| crystal | symmetry | case | method | result |
|---|---|---|---|---|
| Mn2Ni4CuSb | I4/mmm | - | DFT-r2SCAN | magnetic moment per atom 1.25 Bohr magnetons per atom |
| tetragonal AgVOF₅ | P4 | - | r2SCAN+U+rVV10 | volumetric mass density 3.68 g/cc; ΔE vs. competing phases 74 meV per atom |
| monoclinic Ni₅ZnB₄ | C2/m | - | DFT-PBE | average volume per atom 8.9 A^3/atom |
| rhombohedral Ti₃TaC₂N₂ | R3̄m | - | DFT-PBE | magnetic moment per atom 0.00 Bohr magnetons per atom |
| hexagonal LiSrAs | P6̄2m | - | DFT-PBE | volumetric mass density 3.87 g/cc; ΔE vs. competing phases 22 meV per atom; cohesive energy Ec 3.07 eV/atom |
| cubic CaCu₃O₄ | Pm3̄n | double counting: following, kelvin: 600 | PBEsol+DMFT at 600 K | magnetic-ion contribution to the states at the poorer edge of the DMFT gap (0 if there is no gap or a wide band sets it) 55 % |
| orthorhombic Na₂ZnGe | Cmcm | - | DFT-PBE | magnetic moment per atom 0.00 Bohr magnetons per atom |
| Be(BF4)2 | Cc | - | DFT-r2SCAN | computed minimum direct band gap 9.44 eV |